crystal & system & method & remark & anharmonic vibrational frequency in the Morse approximation [1/cm] \\
\hline
a-SiO$_{2}$ (4.1 OH/nm²) & band of the O-H stretch of weakly hydrogen-bonded OH bonded to Si (2 modes per cell) at the reacting site after the step O-H* + O-MoCl4* → (O)2MoCl3* + HCl (earlier: MoCl5 binds at O-H and loses Cl as HCl), supercell cross-section 1.5 nm² & r2SCAN+rVV10 & such values missed their lab check in r2SCAN+rVV10; one small patch, and a learned potential made the glass; the product may have lower forms; rough for a hydrogen-bonded group & 3490 \\
β-Si$_{3}$N$_{4}$(0001) covered with NH$_{2}$ (6.0 nm⁻²) and NH (6.0 nm⁻²) & band of the N-H stretch of hydrogen-bonded NH bonded to two Si (mixed with the antisymmetric C-H stretch of CH2 bonded to C and Si; the lower in wavenumber of 2 such; 2 modes per cell) at the reacting site after the step N-H* + Si(nPr)Cl3 → N-Si(nPr)Cl2* + HCl, supercell cross-section 1.5 nm² & r2SCAN+rVV10 & such values missed their lab check in r2SCAN+rVV10; the product may have lower forms; rough for a hydrogen-bonded group & 2861 \\
AlN(10-10) surface with each top-layer Al capped by one NH$_{2}$ and each top-layer N by one H & band of the antisymmetric N-H stretch of weakly hydrogen-bonded NH2 bonded to Al (one mode per cell) at the reacting site after the step N-H* + Hf(NMe2)4 → N-Hf(NMe2)3* + HNMe2, supercell cross-section 0.9 nm² & r2SCAN+rVV10 & noisy force constants; the product may have lower forms; rough for a hydrogen-bonded group & 3401 \\